| Compound | Symmetry | Case | Method | Remark | Result |
|---|---|---|---|---|---|
| In-Ga-Zn oxide (amorphous, 2:3:1 metal atomic ratio) | - | O atom (bonded to 4 In; 3.95 Å from the defect) at interstitial H (charge -1; as a hydroxyl; nearest metals Ga at 2.3 Å, Zn at 2.5 Å, In at 2.6 Å, Ga at 3.1 Å and In at 3.1 Å) | HSE06 on r²SCAN geometries | such values missed their lab check; a learned potential made the glass; metals trap two of the electrons, and in HSE06 such forms are almost never as stable as charge +1; includes a lasting rearrangement of the glass; the sign means little, as η is near 1 | quadrupole coupling C_Q of ¹⁷O 3.52 MHz |
| Si(100)-(2×1) with every dimer capped by one OH and one H, the OH groups aligned on one side of the row | - | I atom (bonded to Ti; one of 4 alike) of intact adsorbed TiI4, at a coverage of 0.85/nm² | PBEsol ΔSCF on r²SCAN+rVV10 geometries | its lab check passed, but had no case like this; the surface is metastable, as it has a lower form; less sure, as electrons probably drifted into a level that the hole pulls down | core-level I 3d5/2 binding energy (from the vacuum level of the adsorbate-free surface, calibrated to one measured line) 624.13 eV |
| clean GaAs(001)-β2(2×4) | - | reaction Si2H6(g) → SiH3* + SiH3* (dissociative adsorption) at the two atoms of one dimer (bare As and bare As), the dimer is a top one, 2.55 nm² cell | rev-vdW-DF2//r²SCAN+rVV10 | r2SCAN+rVV10 missed its lab check on barriers | activation barrier (from the adsorbed state) 1.91 eV; transition-state energy (relative to the separated reactants) 1.46 eV; reverse barrier 0.68 eV; overall barrier (largest rise from any state to a later one) 1.91 eV |
| amorphous GaZnO_x (Ga/Zn = 2/1) | - | O atom (bonded to 2 Ga and 1 Zn; 2.91 Å from the defect) at an O vacancy (charge 0; the missing O was bonded to 2 Ga and 1 Zn; nearest metals Ga at 1.5 Å, Ga at 1.6 Å, Zn at 3.3 Å, Ga at 3.3 Å and Ga at 3.5 Å) | LAK on r²SCAN geometries | such values missed their lab check; a learned potential made the glass | quadrupole coupling C_Q of ¹⁷O 2.91 MHz |
| amorphous SiO2 with 4.1 OH per nm² | - | C atom (bonded to H, O and 2 C; one of 4 alike) of intact adsorbed Hf(OiPr)4, coverage 0.34 per nm² | HSE06 ΔSCF on r²SCAN+rVV10 geometries | its lab check passed, but had no case like this; one small patch, and a learned potential made the glass; the surface is metastable, as it has a lower form; at best metastable, as a reacted form is lower | core-level C 1s binding energy (from the vacuum level of the adsorbate-free surface, calibrated to one measured line) 291.60 eV |
| extra nickel atom in a low-density model of amorphous SiO2 | - | q = 0, average of the lowest-energy sites of the cells | r2SCAN | not checked against measurements; the glass is a bond-switching model | solution energy (against bulk Ni) 3.13 eV; solution energy (against a free Ni atom) -1.46 eV |
| monoclinic zirconia | P21/c, No. 14 | oxygen self-interstitial adjacent to silicon at the zirconium position (O_i–Si_Zr), charge -1, spin 1/2, about C1 symmetry, nucleus: Si with 4 O at 1.63 to 1.65 Å, part of the defect, 1.63 Å from the atom with the most spin | HSE06 | this charge is never the stable one; the isotropic part lacks core polarization | principal ²⁹Si hyperfine value (smallest in size) 4.05 MHz; principal ²⁹Si hyperfine value (middle in size) 9.87 MHz; principal ²⁹Si hyperfine value (largest in size) 11.7 MHz |
| HZO (HfZrO4) | Pc, No. 7 | yttrium at the zirconium position adjacent to fluorine at the oxygen position (YZr–FO), polar orthorhombic phase, Hf and Zr in alternate (001) planes, charge +1, spin 1/2, on the O site with 1 Hf and 2 Zr at a mean 2.11 Å, about C1 symmetry, nucleus: O with 2 Hf at 2.09 to 2.13 Å and 1 Zr at 2.19 Å, 2.7 Å from the atom with the most spin | PBEsol on HSE06 geometries | a lower, rearranged state exists | isotropic ¹⁷O hyperfine coupling a -5.28 MHz; axial ¹⁷O hyperfine coupling b (A∥ = a + 2b) -11.2 MHz; quadrupole coupling eQVzz/h of ¹⁷O 0.86 MHz; net spin on the atom (in its Voronoi cell) 0.071 electrons |
| the aqueous oxidation of the Ge-Si bond of GeH2(OH)-SiH3 (a cluster model of SiGe) by H2O2 with NH3 | - | 3 further explicit waters, etchant at 1 mol/L, its parts already together, multistep oxidation | r²SCAN-D4/SMD//B3LYP-D4 | this method missed its lab check; ωB97M-V's barriers for Ge and SiGe are far above those from measured etch rates | Gibbs energy barrier at 25 °C (largest rise from the reactants or any minimum reached first) 44.7 kJ/mol; log10 of the Eyring rate per bond in s⁻¹ (25 °C, 1 mol/L of preassociated etchant) 5.0 |
| iridium monosilicide (IrSi) | Pnma, No. 62 | iron diffusing by the vacancy mechanism, substitutional on the Ir site, paired with an Ir vacancy, b < a < c setting | optB86b-vdW on r²SCAN geometries | not checked against measurements | solute-vacancy binding energy (positive if they attract) 0.00 eV |
| 4H-silicon carbide | - | vacancy on the carbon sublattice adjacent to sulfur at the carbon position (VC–SC), hk configuration on C sites, total magnetic moment 1 μ_B for q = +3 and 0 μ_B for q = +2 | r2SCAN | the pair isn't bound at some charges; such values missed their lab check | relaxation energy (charge +3, from the geometry of charge +2) 0.52 eV; Huang Rhys factor (charge +3, from the geometry of charge +2) 11; effective phonon energy (charge +3, along the +3/+2 configuration coordinate) 42 meV; relaxation energy (charge +2, from the geometry of charge +3) 0.55 eV; Huang Rhys factor (charge +2, from the geometry of charge +3) 11; effective phonon energy (charge +2, along the +3/+2 configuration coordinate) 46 meV |
| wurtzite AlN | P63mc | Mg on Al's site next to a vacancy of N, charge -1, spin 1/2, about Cs symmetry, nucleus: Mg with 3 N at 2.03 to 2.07 Å, part of the defect, 3.0 Å from the atom with the most spin | HSE06 | - | quadrupole coupling eQVzz/h of ²⁵Mg 10.1 MHz; field-gradient asymmetry η 0.25; net spin on the atom (in its Voronoi cell) 0.060 electrons; net p spin on the atom (in its PAW sphere) 0.002 electrons; net d spin on the atom (in its PAW sphere) 0.004 electrons |